Calculated properties

crystal	space group	theory	result
Y4AgGa intermetallic	P4/mmm	MACE-MPA-0 (machine-learned potential)	shear modulus (Hill average) 23.72 GPa; Young's modulus (Hill average) 61.41 GPa; elastic constant C11 78.37 GPa; elastic constant C12 26.24 GPa; elastic constant C13 41.91 GPa; elastic constant C33 72.13 GPa
CaNiCuSi (calcium nickel copper silicide)	P-6m2	PET-OMat-S (machine-learned potential)	shear modulus (Hill average) 38.94 GPa; Young's modulus (Hill average) 99.42 GPa; elastic constant C11 188.1 GPa; elastic constant C12 67.62 GPa; elastic constant C13 26.18 GPa; elastic constant C33 99.34 GPa
CsGaHP	P3m1	PET-MAD-S 1.6 (machine-learned potential)	shear modulus (Hill average) 22.50 GPa; Young's modulus (Hill average) 56.64 GPa; elastic constant C11 83.70 GPa; elastic constant C12 19.16 GPa; elastic constant C13 28.17 GPa; elastic constant C33 44.71 GPa
RuGe2 (ruthenium germanide)	Pnnm	DFT-PBEsol	shear modulus (Hill average) 69.68 GPa; Young's modulus (Hill average) 171.4 GPa; Poisson's ratio (Hill average) 0.230; longitudinal speed of sound in a polycrystal 4.881 km/s; transverse speed of sound in a polycrystal 2.890 km/s; elastic Debye temperature 375.6 K